DFT results

Crystal & Case & Theory & Average Bader charge of 4 As atoms 2.4 Å from the defect center [e] & Average Bader charge of 11 Ga atoms 4.0 Å from the defect center [e] \\
\hline
GaAs & Ru_Ga, charge +1 & r²SCAN & -0.46 & 0.65 \\